r²SCAN+rVV10 gives C7H12N2O3 (No. 2) an average QTAIM atomic volume of C of 8.6 Å^3, an average QTAIM atomic volume of H of 5.3 Å^3, an average QTAIM atomic volume of O of 16.8 Å^3 and an average QTAIM atomic volume of N of 11.2 Å^3. r²SCAN+U gives FeOF (Pmc21) a hull distance of 4 meV atom⁻¹ and a density ρ of 4.58 g/cm³. Experiment gives FeOF (rutile, P42/mnm) a density of 4.55 g/cm³ (single crystal, X-ray density, X-ray cell). DFT-r2SCAN predicts that AmNaO2 (No. 141) has a hyperbolic bandwidth of 0.00 eV and a mean interband ε″ (800–2500 nm) of 5.2. DFT-r2SCAN gives Sc2Ni3 (Cmce) a bulk modulus of 130 GPa.